Computed values

We ran DFT (PBEsol) on Co₃Fe (P6̄m2) and found that its density of states within about 0.4 eV of the Fermi level is 1.214 states/eV per atom, its spin polarisation near the Fermi level is -28.32 % and its largest spin moment on one atom is 2.135 μB.

When Zr4Co7Ge6 (Im-3m) (+1% uniaxial strain along [110], other dimensions held) is calculated with DFT (PBE), the density of states within about 0.4 eV of the Fermi level is 0.556 states/eV per atom, the energy relative to the unstrained cell is 1.289 meV/atom and the uniaxial stress, positive in tension is 2.980 GPa.

We ran DFT (PBEsol) on iron monoantimonide (FeSb) (Cmcm) (+0.5% (001) biaxial strain) and found that its density of states within about 0.4 eV of the Fermi level is 0.839 states/eV per atom, its largest spin moment on one atom is 1.470 μB, its energy relative to the unstrained cell is 0.563 meV/atom and its mean in-plane stress, positive in tension is 1.093 GPa.

We ran rSCAN on fcc silver and found that its density of states within about 0.4 eV of the Fermi level is 0.260 states/eV per atom.

We ran LAK on tin (Sn) (P4/nmm) (-2% uniaxial deformation along [001]) and found that its density of states within about 0.4 eV of the Fermi level is 0.572 states/eV per atom, its highest zone-centre vibration of the computed cell is 91.01 cm⁻¹ and its uniaxial stress, positive in tension is -2.418 GPa.

We ran r2SCAN+rVV10 on Mo3TaS8 (P-6m2) (remark: doubtful) and found that its density of states within about 0.4 eV of the Fermi level is 0.167 states/eV per atom.

When HfSi5C3Ge3 (P3m1) is calculated with DFT (r2SCAN), the density of states within about 0.4 eV of the Fermi level is 0.268 states/eV per atom.

We ran PBE+D3(BJ) on Nb₃S₈Sn (R3m) and found that its density of states within about 0.4 eV of the Fermi level is 0.522 states/eV per atom.

When Al₅Ni₂Rh₅Ti₂ (P4mm) is calculated with rev-vdW-DF2, the density of states within about 0.4 eV of the Fermi level is 0.588 states/eV per atom.

When Al₈Co₃Cu₃Ni₂ (Pmm2) (at p = 5 GPa) is calculated with DFT (r2SCAN), the density of states within about 0.4 eV of the Fermi level is 0.303 states/eV per atom, the spin polarisation near the Fermi level is 9.53 % and the largest spin moment on one atom is 0.682 μB.

When Nb₃O₈W (Cmmm) (at p = 9 GPa) is calculated with DFT (PBEsol), the density of states within about 0.4 eV of the Fermi level is 0.444 states/eV per atom.

When eta-MgZn₂ is calculated with DFT (PBE) (remark: doubtful), the density of states within about 0.4 eV of the Fermi level is 0.264 states/eV per atom.